Calculated properties

compound & space group & system & theory & remark & result \\
\hline
orthorhombic WMoC & Pca2$_{1}$, #29 & +1.6% [001] uniaxial strain & MACE-MPA-0 (machine-learned potential) & - & strain energy per atom 3.160 meV/atom; uniaxial stress σ (positive in tension) 5.015 GPa \\
cubic TiCo$_{4}$Pt & F$\bar{4}$3m, #216 & under biaxial strain of -1% in the (111) plane & EAM (force field) & - & strain energy per atom 2.735 meV/atom; ⟨σ$_{∥}$⟩ (tension positive) -3.545 GPa \\
CaCu5-type YCo$_{5}$ & - & +2.25% [11$\bar{2}$0]/[1$\bar{1}$00] shear strain & PET-OMat-S (machine-learned potential) & - & strain energy per atom 1.007 meV/atom; shear stress 1.030 GPa \\
trigonal Nb$_{4}$V$_{2}$Mo$_{3}$ & P$\bar{3}$m1, #164 & under biaxial strain of +2% in the (0001) plane & GGA-PBEsol & doubtful & strain energy per atom 9.724 meV/atom \\
tetragonal In$_{6}$GaBi & P4/mmm, #123 & under biaxial strain of +3% in the (100) plane & r2SCAN meta-GGA & doubtful & strain energy per atom 4.489 meV/atom \\
tetragonal Ti$_{6}$CoPt & I4/mmm, #139 & under biaxial strain of -2% in the (001) plane & MACE-MPA-0 (machine-learned potential) & - & strain energy per atom 4.633 meV/atom; ⟨σ$_{∥}$⟩ (tension positive) -2.375 GPa \\
hexagonal TiCu$_{2}$Al & P6$_{3}$/mmc, #194 & under biaxial strain of -1.5% in the (0001) plane & EAM (force field) & - & strain energy per atom 3.472 meV/atom; ⟨σ$_{∥}$⟩ (tension positive) -2.468 GPa \\
tetragonal TlAlPo$_{2}$ & I4/mcm, #140 & under biaxial strain of +3% in the (001) plane & DFT-LDA & - & strain energy per atom 8.956 meV/atom; ⟨σ$_{∥}$⟩ (tension positive) 1.474 GPa \\
tetragonal BaVNiP$_{2}$ & I$\bar{4}$m2, #119 & under biaxial strain of +2% in the (001) plane & DFT-LDA & - & strain energy per atom 6.627 meV/atom; ⟨σ$_{∥}$⟩ (tension positive) 3.102 GPa \\
trigonal Pb$_{6}$SSe$_{4}$Te & P3m1, #156 & under biaxial strain of +1.2% in the (0001) plane & GGA-PBEsol & - & strain energy per atom 1.804 meV/atom; ⟨σ$_{∥}$⟩ (tension positive) 0.847 GPa \\
monoclinic C$_{22}$H$_{14}$N$_{2}$O$_{2}$S & C2/c, #15 & under biaxial strain of -0.8% in the (100) plane & r2SCAN+D4 & - & strain energy per atom 0.073 meV/atom; ⟨σ$_{∥}$⟩ (tension positive) -0.157 GPa \\
orthorhombic In$_{3}$GaAs$_{2}$Sb$_{2}$ & Pmm2, #25 & under biaxial strain of -1.5% in the (001) plane & PET-OMat-S (machine-learned potential) & - & strain energy per atom 2.852 meV/atom; ⟨σ$_{∥}$⟩ (tension positive) -0.975 GPa \\